DFT results

With DFT-r2SCAN, we obtain for NbWMo2 (Imm2) a phonon-limited resistivity at 300 K of 5 μΩ cm.
With DFT-PBEsol, we obtain for Zr4Ag3In (P4/mmm) a phonon-limited resistivity at 300 K of 25 μΩ cm.
With DFT-PBEsol, we obtain for TiV2Ir (P42/mmc) a phonon-limited resistivity at 300 K of 25 μΩ cm.
With DFT-r2SCAN, we obtain for hcp Pd (P63/mmc) a phonon-limited resistivity at 300 K of 16 μΩ cm. Experimentally, Pd (Fm-3m) has a resistivity of 10.7 μΩ cm (99.9% purity).
Calculations on HfTaB4 (P6/mmm) (on the lattice of HfZrB4) with DFT-PBEsol yield a phonon-limited resistivity at 300 K of 8 μΩ cm.
With DFT-r2SCAN, we obtain for InHfZn (I4mm) a phonon-limited resistivity at 300 K of 20 μΩ cm.
Calculations on LaMg2Ag4 (I4/mmm) with DFT-r2SCAN yield a phonon-limited resistivity at 300 K of 20 μΩ cm.
Calculations on PdAl2 (P-62m) with DFT-r2SCAN yield a phonon-limited resistivity at 300 K of 22 μΩ cm.
With DFT-r2SCAN, we obtain for LaPtGaN (P4/nmm) a phonon-limited resistivity at 300 K of 32 μΩ cm.
With DFT-PBEsol, we obtain for SrInZn2Ga (Imm2) a phonon-limited resistivity at 300 K of 14 μΩ cm.
With DFT-PBEsol, we obtain for MgLaCd2 (R-3m) (on the lattice of MgLaAg2) a phonon-limited resistivity at 300 K of 37 μΩ cm.
With DFT-PBEsol, we obtain for Sr3InO (Pm-3m) (-1% biaxial strain in the (001) plane) a phonon-limited resistivity at 300 K of 89 μΩ cm.
Calculations on Au2In (I4/mmm) with DFT-PBEsol yield a phonon-limited resistivity at 300 K of 8 μΩ cm.
Calculations on AgAuTe2 (P3m1) with DFT-PBEsol yield a phonon-limited resistivity at 300 K of 59 μΩ cm.
Calculations on SrScPt2Zn (I-4m2) with DFT-PBEsol yield a phonon-limited resistivity at 300 K of 18 μΩ cm.
With DFT-PBEsol, we obtain for IrRhIn2 (Pmmm) a phonon-limited resistivity at 300 K of 7 μΩ cm.
With DFT-r2SCAN, we obtain for BaCdCu (P-6m2) a phonon-limited resistivity at 300 K of 25 μΩ cm.
Calculations on Zr3Ti3Sn2P (P-62m) with DFT-PBEsol (remark: doubtful) yield a phonon-limited resistivity at 300 K of 47 μΩ cm.
With DFT-r2SCAN, we obtain for ScTi2N2 (Immm) a phonon-limited resistivity at 300 K of 27 μΩ cm.
Calculations on BaZnSi3 (I4mm) with DFT-PBEsol yield a phonon-limited resistivity at 300 K of 16 μΩ cm.
With DFT-PBEsol, we obtain for Zr2BTe (R-3m) a phonon-limited resistivity at 300 K of 29 μΩ cm.
With DFT-r2SCAN, we obtain for Ta2Nb3CN4 (P3m1) a phonon-limited resistivity at 300 K of 24 μΩ cm.
With DFT-r2SCAN, we obtain for Y2S (P4/nmm) a phonon-limited resistivity at 300 K of 58 μΩ cm.
With DFT-PBEsol, we obtain for MgRh2Al (P4/mmm) a phonon-limited resistivity at 300 K of 3 μΩ cm.